Computed values

the gas-phase reaction Rh(acnac)3 + H2 → RhH(acnac)2 + Hacnac, acnac: 4-methylamino-3-penten-2-onato
functional: transition-state theory on PBE0-D3(BJ)
remark: not checked against measurements; oxidative addition wasn't searched
log10 of the rate per molecule in s⁻¹ under 100 Pa of the co-reactant (200 °C): -14.9
log10 of the rate per molecule in s⁻¹ under 100 Pa of the co-reactant (300 °C): -11.4
log10 of the rate per molecule in s⁻¹ under 100 Pa of the co-reactant (400 °C): -9.0